First-principles data

compound; symmetry; case; method; remark; result; experimental value
O₆Si₂Sn; C222, orthorhombic; -; PBE; doubtful; orientationally averaged effective hole mass (harmonic average) 1.990 m_0; -
phenacite-type germanium(IV) nitride; -; (0001) biaxial strain, ε_∥ = +2%, ε_⊥ = 0; r2SCAN+D3(BJ); doubtful; orientationally averaged effective hole mass (harmonic average) 3.553 m_0; -
4H-SiC; P63mc; -3.6% biaxial strain in the (0001) plane; PBEsol; -; "orientationally averaged effective hole mass (harmonic average) 0.752 m_0; E_strained − E_unstrained 52.54 meV/atom; mean in-plane stress σ_∥ (positive = tensile) -24.42 GPa"; unstrained SiC (4H, P63mc): hole mass 1 m_e (300 K)
dichlorotrisulfane; P2₁/c, monoclinic; -; PBE+D3(BJ); doubtful; orientationally averaged effective hole mass (harmonic average) 1.462 m_0; -
α-trisilicon tetranitride; -; -1.5% equibiaxial strain in (112̄0); PBEsol; doubtful; orientationally averaged effective hole mass (harmonic average) 1.306 m_0; -
Be4TeSe3; P-43m; -; GLLB-SC; -; orientationally averaged effective hole mass (harmonic average) 0.359 m_0; -
Ga₄SSe₃; -; atomically thin sheet; SCAN; doubtful; orientationally averaged effective hole mass (harmonic average) 2.809 m_0; -
LiNaNb₂O₆; R3, rhombohedral; +2% equibiaxial strain in (112̄0); PBEsol; doubtful; orientationally averaged effective hole mass (harmonic average) 3.388 m_0; -
InN₃ScY; Imm2, orthorhombic; -; rSCAN; doubtful; orientationally averaged effective hole mass (harmonic average) 0.627 m_0; -
1T-hafnium disulphide; -; -3% equibiaxial strain in (0001); LDA; -; "orientationally averaged effective hole mass (harmonic average) 0.307 m_0; E_strained − E_unstrained 22.94 meV/atom; mean in-plane stress σ_∥ (positive = tensile) -5.969 GPa"; -
defect chalcopyrite CdAl2S4; I-4; +2.4% biaxial strain in the (110) plane, other dimensions held; r2SCAN; doubtful; orientationally averaged effective hole mass (harmonic average) 1.660 m_0; -
BiFTe; P6₃mc, hexagonal; -; PBEsol+D3(BJ); -; "orientationally averaged effective hole mass (harmonic average) 0.344 m_0; G_H 9.61 GPa; E_Hill 26.82 GPa; single-crystal elastic constant C11 76.79 GPa; single-crystal elastic constant C12 32.74 GPa"; -
La2YScO6; P3m1; -; vdW-DF; -; orientationally averaged effective hole mass (harmonic average) 2.857 m_0; -
C₂HfSi; P3m1, trigonal; +1.5% equibiaxial strain in (0001); WC; doubtful; orientationally averaged effective hole mass (harmonic average) 2.015 m_0; -
WMoO6; P21; +3% uniaxial strain along [100], other dimensions held; PBE; doubtful; orientationally averaged effective hole mass (harmonic average) 1.716 m_0; -
NiBi2SiO6; R3; -; PBEsol; doubtful; orientationally averaged effective hole mass (harmonic average) 2.602 m_0; -
alpha-caustic soda; -; -; revPBE+D3(BJ); doubtful; orientationally averaged effective hole mass (harmonic average) 1.546 m_0; -
Al₃GaO₆; Cm, monoclinic; +0.8% uniaxial deformation along [001]; PBE; -; orientationally averaged effective hole mass (harmonic average) 3.374 m_0; -
GeMg₂N₄Si; Pc, monoclinic; [100], [010] shear strain component = +1.5%; LDA; -; "orientationally averaged effective hole mass (harmonic average) 1.633 m_0; E_strained − E_unstrained 0.595 meV/atom; shear stress component 1.146 GPa"; -
GeSi₁₅; Amm2, orthorhombic; (010) biaxial strain, ε_∥ = +1.5%, ε_⊥ = 0; r2SCAN; -; "orientationally averaged effective hole mass (harmonic average) 0.213 m_0; E_strained − E_unstrained 6.589 meV/atom; mean in-plane stress σ_∥ (positive = tensile) 3.403 GPa"; -
AgLiNbO₆Ta; R3, rhombohedral; -2% uniaxial deformation along [0001]; PBE; doubtful; orientationally averaged effective hole mass (harmonic average) 1.937 m_0; -
LiNa₃Nb₄O₁₂; C2, monoclinic; +1.5% equibiaxial strain in (001); r2SCAN+D3(BJ)-ATM; doubtful; orientationally averaged effective hole mass (harmonic average) 2.949 m_0; -
O₂SnZn; P4mm, tetragonal; -; rev-vdW-DF2; doubtful; orientationally averaged effective hole mass (harmonic average) 0.864 m_0; -
O₃SeSn₂; R3̄m, rhombohedral; -; LDA; doubtful; orientationally averaged effective hole mass (harmonic average) 2.421 m_0; -
BrCl₂CsPb perovskite; P4/mmm, tetragonal; -1% uniaxial deformation along [100]; PBEsol; -; "orientationally averaged effective hole mass (harmonic average) 0.159 m_0; E_strained − E_unstrained 0.748 meV/atom; uniaxial stress (+ tensile, − compressive) -0.594 GPa"; -
PbFCl-type lanthanum oxide chloride; -; -; PBE; doubtful; orientationally averaged effective hole mass (harmonic average) 1.081 m_0; -
Hf₃O₈Sn; C222, orthorhombic; cell parameters taken from Hf₃TiO₈; PBEsol; doubtful; orientationally averaged effective hole mass (harmonic average) 2.315 m_0; -
CdO₄Sn₃; P4mm, tetragonal; -; LDA; -; orientationally averaged effective hole mass (harmonic average) 0.994 m_0; -
AsGa₃PSb; Imm2, orthorhombic; +1.2% uniaxial deformation along [001]; PBEsol; doubtful: the gap is so narrow that the bands may be inverted; orientationally averaged effective hole mass (harmonic average) 0.054 m_0; -
TiSiO4; C2; -; WC; doubtful; orientationally averaged effective hole mass (harmonic average) 2.027 m_0; -
MoS₂Se₂W; P3m1, trigonal; +2% [112̄0] uniaxial strain, lateral dimensions fixed; PBE+D3(BJ); -; "orientationally averaged effective hole mass (harmonic average) 0.720 m_0; E_strained − E_unstrained 4.552 meV/atom; uniaxial stress (+ tensile, − compressive) 4.010 GPa"; -
O₂PbZn; P4mm, tetragonal; +2.4% uniaxial deformation along [110]; LDA; doubtful; orientationally averaged effective hole mass (harmonic average) 0.836 m_0; -